At the r²SCAN level, S-site Ge (site 1 of 2) in 4H-zinc sulfide [P63mc] (1 of 16 replaced) shows an a-axis lattice constant of 3.800 angstrom, a lattice constant c of 12.67 angstrom, an average distance from the dopant site to its 4 nearest neighbors of 2.438 angstrom and a per-atom volume change ΔV/V_0 of 1.162 %.

At the r²SCAN level, Y-site Hf in MgY2Rh4P3 [C222] (1 of 6 replaced) shows an a-axis lattice constant of 5.495 angstrom, a lattice parameter b of 5.497 angstrom, a lattice constant c of 10.74 angstrom, an average distance from the dopant site to its 16 nearest neighbors of 3.122 angstrom and a per-atom volume change ΔV/V_0 of -0.964 %.

At the r²SCAN level, W-site Fe in β-tungsten disilicide (1 of 9 replaced) shows an a-axis lattice constant of 4.572 angstrom, a lattice constant c of 6.571 angstrom, an average distance from the dopant site to its 10 nearest neighbors of 2.579 angstrom and a per-atom volume change ΔV/V_0 of -0.739 %.

According to r²SCAN, TiMoC2 [R-3m] has an a-axis lattice constant of 3.055 angstrom, a lattice constant c of 15.15 angstrom, a ρ of 6.828 g/cm³, a mean nearest-neighbor separation of 2.164 angstrom and a shortest interatomic contact of 2.159 angstrom.

At the HSE06 level, Nb-site Te in scheelite yttrium niobate (1 of 10 replaced) shows an a-axis lattice constant of 5.196 angstrom, a lattice constant c of 11.00 angstrom, an average distance from the dopant site to its 4 nearest neighbors of 1.937 angstrom and a per-atom volume change ΔV/V_0 of 0.512 %.

At the r²SCAN level, ZrAg2 [I4/mmm] shows an a-axis lattice constant of 3.541 angstrom, a lattice constant c of 9.018 angstrom, a ρ of 9.016 g/cm³, a mean nearest-neighbor separation of 2.893 angstrom and a shortest interatomic contact of 2.866 angstrom.

According to r²SCAN, Te-site Se in Cd2Zn2S3Te [R3m] (1 of 4 replaced) has an a-axis lattice constant of 4.057 angstrom, a lattice constant c of 40.64 angstrom, an average distance from the dopant site to its 4 nearest neighbors of 2.616 angstrom and a per-atom volume change ΔV/V_0 of -1.414 %.

According to r²SCAN, Nb5Ge3 [Fmmm] has an a-axis lattice constant of 9.452 angstrom, a lattice parameter b of 9.458 angstrom and a lattice constant c of 12.03 angstrom.

According to r²SCAN, La6Ge3I5 [P-1] has an a-axis lattice constant of 4.465 angstrom, a lattice parameter b of 10.03 angstrom and a lattice constant c of 12.16 angstrom.

According to GGA-PBEsol, As-site Ga in Y6MnAs2 [P31m] (1 of 6 replaced) has an a-axis lattice constant of 7.760 angstrom, a lattice constant c of 4.174 angstrom, an average distance from the dopant site to its 9 nearest neighbors of 3.087 angstrom and a per-atom volume change ΔV/V_0 of 0.810 %.

According to r²SCAN, Ir-site Rh in skutterudite iridium triarsenide (1 of 8 replaced) has an a-axis lattice constant of 8.513 angstrom, an average distance from the dopant site to its 6 nearest neighbors of 2.450 angstrom and a per-atom volume change ΔV/V_0 of -0.045 %.

According to r²SCAN, Cu2ZnO4 [I41/amd] (remark: not the ground state) has an a-axis lattice constant of 5.846 angstrom and a lattice constant c of 8.267 angstrom.

At the r²SCAN level, Ge7C5 [Cm] shows an a-axis lattice constant of 12.21 angstrom, a lattice parameter b of 3.151 angstrom and a lattice constant c of 9.494 angstrom.

According to r²SCAN, As-site Ge (next to 4 Ga) in Ga5Al3N6As2 [P3m1] (1 of 6 replaced) has an a-axis lattice constant of 3.319 angstrom, a lattice constant c of 22.48 angstrom, an average distance from the dopant site to its 4 nearest neighbors of 2.319 angstrom and a per-atom volume change ΔV/V_0 of -0.445 %.

At the r²SCAN level, LaCu4In [F-43m] shows an a-axis lattice constant of 7.364 angstrom.

According to r²SCAN, SnSi4Ge5 [R3m] has an a-axis lattice constant of 3.998 angstrom and a lattice constant c of 49.12 angstrom.

According to r²SCAN, Hf4Zr2CN5 [C2/m] has an a-axis lattice constant of 5.589 angstrom, a lattice parameter b of 9.701 angstrom, a lattice constant c of 5.595 angstrom, a ρ of 11.37 g/cm³, a mean nearest-neighbor separation of 2.258 angstrom and a conventional-cell β of 109.6 degrees.

At the r²SCAN level, W-site Ta in WMn2Si [Fm-3m] (1 of 8 replaced) shows an a-axis lattice constant of 5.759 angstrom, an average distance from the dopant site to its 8 nearest neighbors of 2.521 angstrom and a per-atom volume change ΔV/V_0 of 0.532 %.

At the r²SCAN level, InAl9Sb10 [P1] shows an a-axis lattice constant of 4.402 angstrom, a lattice parameter b of 7.608 angstrom and a lattice constant c of 18.09 angstrom.

According to r²SCAN, RuPdSi4 [R-3m] has an a-axis lattice constant of 4.029 angstrom and a lattice constant c of 19.66 angstrom.

At the r²SCAN level, Zr6Si2O15F [Cm] (far configuration) (remark: doubtful: the cells may differ in a second way, such as a distortion that only some of them made, so their differences needn't come from the stated change) shows an a-axis lattice constant of 21.66 angstrom, a lattice parameter b of 6.968 angstrom and a lattice constant c of 7.158 angstrom.

According to r²SCAN, BaPtAl2 [Cmcm] has an a-axis lattice constant of 4.281 angstrom, a lattice parameter b of 12.44 angstrom and a lattice constant c of 7.351 angstrom.

At the r²SCAN level, Ti-site Cd in Ti3AlC [R-3m] (1 of 21 replaced) shows an a-axis lattice constant of 5.918 angstrom, a lattice constant c of 7.240 angstrom, an average distance from the dopant site to its 2 nearest neighbors of 2.175 angstrom and a per-atom volume change ΔV/V_0 of 0.949 %.

At the r²SCAN level, Y substituting for Ba (site 2 of 2) in 9R-BaRuO3 [R-3m] (1 in 6) shows an a-axis lattice constant of 5.735 angstrom, a lattice constant c of 21.53 angstrom and a per-atom volume change ΔV/V_0 of -0.648 %.